Calculated properties

r²SCAN+rVV10 shifted to the HSE06 gap run on HgAgSI (space group P2_12_12_1) finished: refractive index at 589 nm (along a) = 2.70, refractive index at 589 nm (along b) = 2.47, refractive index at 589 nm (along c) = 2.53
r²SCAN+U shifted to the HSE06 gap run on Ba3NiNb2O9 (space group P-3m1) finished: refractive index at 589 nm (across c) = 2.22, refractive index at 589 nm (along c) = 2.20
r²SCAN shifted to the HSE06 gap with spin–orbit coupling run on InAtBr (space group Cm) finished: refractive index at 589 nm (at 25° from c) = 2.25, refractive index at 589 nm (at 13° from a) = 2.55, refractive index at 589 nm (along b) = 2.94
r²SCAN+rVV10 shifted to the HSE06 gap run on ThBaLi2Br8 (space group P2/m) finished: refractive index at 589 nm (at 45° from a) = 1.83, refractive index at 589 nm (along b) = 1.85, refractive index at 589 nm (at 39° from c) = 1.89
r²SCAN shifted to the HSE06 gap with spin–orbit coupling run on 2H-PbI2 (space group P-3m1) finished: refractive index at 589 nm (across c) = 3.10, refractive index at 589 nm (along c) = 2.82 [measured: refractive index = 2.8 (at 589 nm, in the basal plane), refractive index = 2.13 (at 589 nm, along c)]
r²SCAN+rVV10 shifted to the HSE06 gap run on KLiZrCl6 (space group P-31c) finished: refractive index at 589 nm (across c) = 1.78, refractive index at 589 nm (along c) = 1.77
r²SCAN shifted to the HSE06 gap run on CeGe2O6 (space group C2/c) finished: refractive index at 589 nm (nearly perpendicular to the ab plane) = 1.79, refractive index at 589 nm (along b) = 1.88, refractive index at 589 nm (at 3° from a) = 1.89
r²SCAN shifted to the HSE06 gap run on PuRhSrO6 (space group P-31c) finished: refractive index at 589 nm (across c) = 2.91, refractive index at 589 nm (along c) = 2.30